First-principles data

At the HSE06 level, a Pd atom occupying an Al lattice site in Al8SbAs7 [F-43m, #216] (an ordered alloy, on the 16e site with 3 As + 1 Sb neighbours at a mean 2.49 Å) shows a closest palladium–arsenic distance, charge state -2 of 2.45 angstrom and an off-center displacement of Pd (charge state -2) of 0.28 angstrom.

According to r2SCAN+rVV10, a Pd atom occupying an Al lattice site in Al4Sb3As [P-43m, #215] (an ordered alloy) (remark: this charge state isn't settled) has a closest palladium–arsenic distance, charge state -1 of 2.48 angstrom and an off-center displacement of Pd (charge state -1) of 0.16 angstrom.

At the HSE06 level, Pd on Al's site in CuAu-ordered GaAlAs2 [P-4m2] (an ordered alloy) shows a closest palladium–arsenic distance, charge state +1 of 2.40 angstrom, an off-center displacement of Pd (charge state +1) of 0.21 angstrom, a closest palladium–arsenic distance, charge state -1 of 2.44 angstrom, an off-center displacement of Pd (charge state -1) of 0.13 angstrom, a closest palladium–arsenic distance, charge state -2 of 2.43 angstrom and an off-center displacement of Pd (charge state -2) of 0.04 angstrom.